Computed values

| Crystal | Space group | Case | Theory | Result | measured |
|---|---|---|---|---|---|
| TaNi<sub>7</sub> | #187 | - | PBEsol | C<sub>33</sub> 415.6 GPa; C<sub>44</sub> 72.64 GPa; Voigt-Reuss-Hill Poisson ratio ν<sub>VRH</sub> 0.332; longitudinal sound velocity v<sub>l</sub> (polycrystalline) 5.684 km s⁻¹; aggregate shear-wave velocity V<sub>S</sub> 2.851 km s⁻¹; Debye temperature from elastic constants 426.1 K | - |
| Ta4VCr5 | P4/mmm | - | PBEsol | C<sub>33</sub> 387.3 GPa; C<sub>44</sub> 35.51 GPa; Voigt-Reuss-Hill Poisson ratio ν<sub>VRH</sub> 0.384; longitudinal sound velocity v<sub>l</sub> (polycrystalline) 5.045 km s⁻¹; aggregate shear-wave velocity V<sub>S</sub> 2.191 km s⁻¹; Debye temperature from elastic constants 306.4 K | - |
| ZnCN<sub>2</sub> (zinc cyanamide) | #194 | - | LDA | C<sub>33</sub> 448.7 GPa; C<sub>44</sub> 4.59 GPa; Voigt-Reuss-Hill Poisson ratio ν<sub>VRH</sub> 0.404 | - |
| CaTaN2 | I41/amd | - | PBEsol | C<sub>33</sub> 480.3 GPa; C<sub>44</sub> 82.12 GPa; Voigt-Reuss-Hill Poisson ratio ν<sub>VRH</sub> 0.249; longitudinal sound velocity v<sub>l</sub> (polycrystalline) 6.543 km s⁻¹; aggregate shear-wave velocity V<sub>S</sub> 3.782 km s⁻¹; Debye temperature from elastic constants 551.5 K | - |
| Cs<sub>3</sub>ClBr<sub>2</sub> | #164 | - | LDA | C<sub>33</sub> 21.31 GPa; C<sub>44</sub> 13.80 GPa; Voigt-Reuss-Hill Poisson ratio ν<sub>VRH</sub> 0.327; longitudinal sound velocity v<sub>l</sub> (polycrystalline) 2.600 km s⁻¹; aggregate shear-wave velocity V<sub>S</sub> 1.320 km s⁻¹; Debye temperature from elastic constants 127.0 K | - |
| hexagonal diamond silicon | #194 | - | r2SCAN | C<sub>33</sub> 228.4 GPa; C<sub>44</sub> 54.11 GPa; Voigt-Reuss-Hill Poisson ratio ν<sub>VRH</sub> 0.215; empirical-model Hv 10.34 GPa; longitudinal sound velocity v<sub>l</sub> (polycrystalline) 9.021 km s⁻¹; aggregate shear-wave velocity V<sub>S</sub> 5.434 km s⁻¹ | Si (Fd-3m): Poisson's ratio 0.28 (298 K), longitudinal speed of sound 9.1 km/s, transverse speed of sound 5.35 km/s (298 K, isotropic average from elastic moduli); Si (cubic, Fd-3m): Knoop hardness 1150 kgf/mm² (298 K) |
| KGaGeO<sub>4</sub> | #82 | - | PBEsol | C<sub>33</sub> 47.56 GPa; C<sub>44</sub> 19.85 GPa; Voigt-Reuss-Hill Poisson ratio ν<sub>VRH</sub> 0.289; longitudinal sound velocity v<sub>l</sub> (polycrystalline) 4.546 km s⁻¹; aggregate shear-wave velocity V<sub>S</sub> 2.475 km s⁻¹; Debye temperature from elastic constants 326.7 K | - |
| K2TiWN4 | I-4 | - | HSE06 | C<sub>33</sub> 83.85 GPa; C<sub>44</sub> 27.79 GPa; Voigt-Reuss-Hill Poisson ratio ν<sub>VRH</sub> 0.283; longitudinal sound velocity v<sub>l</sub> (polycrystalline) 4.809 km s⁻¹; aggregate shear-wave velocity V<sub>S</sub> 2.646 km s⁻¹; Debye temperature from elastic constants 338.6 K | - |
| Sc<sub>2</sub>FeAl<sub>4</sub>Si<sub>2</sub> | #139 | - | PBEsol | C<sub>33</sub> 211.2 GPa; C<sub>44</sub> 53.96 GPa; Voigt-Reuss-Hill Poisson ratio ν<sub>VRH</sub> 0.253; longitudinal sound velocity v<sub>l</sub> (polycrystalline) 7.355 km s⁻¹; aggregate shear-wave velocity V<sub>S</sub> 4.229 km s⁻¹; Debye temperature from elastic constants 551.6 K | - |
| SrCu<sub>2</sub>SnSb<sub>2</sub> | #164 | - | HSE06 | C<sub>33</sub> 55.86 GPa; C<sub>44</sub> 28.67 GPa; Voigt-Reuss-Hill Poisson ratio ν<sub>VRH</sub> 0.283; longitudinal sound velocity v<sub>l</sub> (polycrystalline) 3.702 km s⁻¹; aggregate shear-wave velocity V<sub>S</sub> 2.036 km s⁻¹; Debye temperature from elastic constants 231.2 K | - |
| ordered Ba<sub>0.5</sub>Sr<sub>0.5</sub>Te | #123 | - | LDA | C<sub>33</sub> 91.58 GPa; C<sub>44</sub> 12.89 GPa; Voigt-Reuss-Hill Poisson ratio ν<sub>VRH</sub> 0.262; longitudinal sound velocity v<sub>l</sub> (polycrystalline) 3.515 km s⁻¹; aggregate shear-wave velocity V<sub>S</sub> 1.996 km s⁻¹; Debye temperature from elastic constants 196.6 K | - |
| MoTi<sub>4</sub>N<sub>5</sub> | #139 | lattice parameters set to HfTi<sub>4</sub>N<sub>5</sub> values | r2SCAN | C<sub>33</sub> 521.2 GPa; C<sub>44</sub> 113.2 GPa; Voigt-Reuss-Hill Poisson ratio ν<sub>VRH</sub> 0.257; longitudinal sound velocity v<sub>l</sub> (polycrystalline) 8.772 km s⁻¹; aggregate shear-wave velocity V<sub>S</sub> 5.017 km s⁻¹; Debye temperature from elastic constants 770.4 K | - |
| Ba<sub>2</sub>Ag<sub>4</sub>InGe<sub>3</sub> | #115 | - | PBEsol | C<sub>33</sub> 92.92 GPa; C<sub>44</sub> 34.82 GPa; Voigt-Reuss-Hill Poisson ratio ν<sub>VRH</sub> 0.310; longitudinal sound velocity v<sub>l</sub> (polycrystalline) 3.676 km s⁻¹; aggregate shear-wave velocity V<sub>S</sub> 1.928 km s⁻¹; Debye temperature from elastic constants 225.6 K | - |
| Zr<sub>8</sub>NiPtGa<sub>2</sub> | #89 | - | PBEsol | C<sub>33</sub> 175.5 GPa; C<sub>44</sub> 29.67 GPa; Voigt-Reuss-Hill Poisson ratio ν<sub>VRH</sub> 0.400; longitudinal sound velocity v<sub>l</sub> (polycrystalline) 4.481 km s⁻¹; aggregate shear-wave velocity V<sub>S</sub> 1.831 km s⁻¹; Debye temperature from elastic constants 230.2 K | - |
| Pt<sub>5</sub>Au | #123 | - | r2SCAN | C<sub>33</sub> 288.5 GPa; C<sub>44</sub> 50.43 GPa; Voigt-Reuss-Hill Poisson ratio ν<sub>VRH</sub> 0.406; longitudinal sound velocity v<sub>l</sub> (polycrystalline) 3.864 km s⁻¹; aggregate shear-wave velocity V<sub>S</sub> 1.535 km s⁻¹; Debye temperature from elastic constants 207.0 K | - |
| CaCo<sub>2</sub>Sn<sub>7</sub> | #139 | - | PBEsol | C<sub>33</sub> 121.3 GPa; C<sub>44</sub> 21.51 GPa; Voigt-Reuss-Hill Poisson ratio ν<sub>VRH</sub> 0.323; longitudinal sound velocity v<sub>l</sub> (polycrystalline) 3.886 km s⁻¹; aggregate shear-wave velocity V<sub>S</sub> 1.987 km s⁻¹; Debye temperature from elastic constants 238.2 K | - |